formula  symmetry  method  E_f [eV/atom]
Ca3Ni4Si4N3  I4/mmm, tetragonal  r²SCAN+rVV10  -0.96